gallium nitride, Vac_{Ga} defect, charge -1, spin 1, about Cs symmetry, nucleus: Ga with 4 N at 1.92 to 1.95 Å, 1.92 Å from the atom with the most spin, mean of 4 alike
functional: hybrid DFT (HSE06)
⁶⁹Ga quadrupole coupling constant: 12.2 MHz
nuclear quadrupole coupling asymmetry η: 0.27
spin-up minus spin-down electron count in the atom's Voronoi cell: -0.005 electrons
l = 0 projected spin population in the atom's PAW sphere: -0.006 electrons
p-projected spin magnetization within the atom's PAW sphere: -0.011 electrons
atomic d spin population ρd (PAW sphere): 0.009 electrons